Simulation summary

We ran hybrid DFT (HSE06) on interstitial C near the interface of SiO2 on 4H-SiC(1-100) (0.6 Å into the amorphous SiO2 from interface 2, bonded to 1 O + 1 Si at charge +2, bonded to 3 Si at charge -2) (remark: one site in one model; one charge is only metastable; includes a wider rearrangement of the stack; its rebonding leaves an atom further out short of a bond; the defect moves or rebonds away from this site; this method missed its lab check; includes rebonding) and found that its vertical (-2 → -1) level relative to the valence band maximum of 4H-SiC is 1.68 eV, its E_rel (q: -2 → -1, after the vertical transition) is 1.90 eV and its ΔQ between the relaxed geometries of charge states -1 and -2 is 12.0 amu^½ Å.